## Mn3Fe3Ge2 [No. 187], neutral manganese antisite on the iron site (MnFe), 24-atom cell, from the pure elements
MACE-MPA-0 (machine-learned potential) results
ΔEf: -0.08 eV

## HgZnS2, thin (11-20)-oriented layer, about 8 Å thick (on the ordered crystal's own axes), with Te for the outermost S
HSE results
computed direct band gap: 2.390 eV